Computed values

Sr2FeO3Cl in P4/nmm, at a temperature of 300 K | r2SCAN+U | median v_g of heat-carrying phonons along the κ_max direction: 2.3 km s⁻¹ | κ-weighted median phonon lifetime for transport along the most conductive direction: 6.6 ps
K2BaTa2O7 in I4/mmm, at a temperature of 600 K | r2SCAN meta-GGA | median v_g of heat-carrying phonons along the κ_max direction: 2.3 km s⁻¹ | κ-weighted median phonon lifetime for transport along the most conductive direction: 1.9 ps
Sr3In2P4 in Pnnm, at a temperature of 600 K | r2SCAN+rVV10 | median phonon group velocity (heat-carrying modes, minimum-κ direction): 1.6 km s⁻¹ | median lifetime of heat-carrying phonons along the direction of lowest thermal conductivity: 7.4 ps
LaYS3 in P21/m, at a temperature of 600 K | r2SCAN meta-GGA | median v_g of heat-carrying phonons along the κ_max direction: 1.6 km s⁻¹ | κ-weighted median phonon lifetime for transport along the most conductive direction: 2.2 ps